## AgAuGa8 (C222)
DFT (r2SCAN) results
remark: doubtful
density of states within about 0.2 eV of the Fermi level: 0.368 states/eV per atom

## AlCdMg6 (P4/mmm)
LAK results
density of states within about 0.2 eV of the Fermi level: 0.350 states/eV per atom

## hexagonal ZrO (P-62m)
mBEEF results
density of states within about 0.2 eV of the Fermi level: 0.029 states/eV per atom

## Ta5Rh (Cmmm)
DFT (PBEsol) results
density of states within about 0.2 eV of the Fermi level: 0.717 states/eV per atom
shear modulus (Hill average): 78.93 GPa
Young's modulus (Hill average): 212.2 GPa
Poisson's ratio (Hill average): 0.344
longitudinal speed of sound in a polycrystal: 4.481 km/s
transverse speed of sound in a polycrystal: 2.184 km/s

## AuEu (Cmcm), +1.6% biaxial strain parallel to (001)
DFT (PBEsol) results
density of states within about 0.2 eV of the Fermi level: 2.238 states/eV per atom
mean Fermi velocity: 1.460 10⁵ m/s
spin polarisation near the Fermi level: 75.10 %
largest spin moment on one atom: 6.578 μB
energy relative to the unstrained cell: 2.109 meV/atom
mean in-plane stress, positive in tension: 1.008 GPa

## Lu2C (R-3m)
MS0 results
density of states within about 0.2 eV of the Fermi level: 0.600 states/eV per atom
mean Fermi velocity: 2.034 10⁵ m/s

## CrWZrC (P-6m2)
BEEF-vdW results
density of states within about 0.2 eV of the Fermi level: 1.048 states/eV per atom

## In3PtPd2Ti3 (P-62m)
TASK results
density of states within about 0.2 eV of the Fermi level: 0.365 states/eV per atom
spin polarisation near the Fermi level: 27.40 %
largest spin moment on one atom: 0.679 μB

## CrV2Si6 (C222), +1% biaxial strain parallel to (100)
OFR2 results
density of states within about 0.2 eV of the Fermi level: 0.585 states/eV per atom

## Ni3Pt3Ge4 (Cm), at 10 gigapascals
BLYP results
density of states within about 0.2 eV of the Fermi level: 0.401 states/eV per atom

## Nb3Au2 (I4/mmm)
MS-B86bl results
density of states within about 0.2 eV of the Fermi level: 0.668 states/eV per atom

## Ag2Mn3Cu (Pm)
DFT (r2SCAN) results
density of states within about 0.2 eV of the Fermi level: 0.418 states/eV per atom
spin polarisation near the Fermi level: 15.02 %
largest spin moment on one atom: 4.230 μB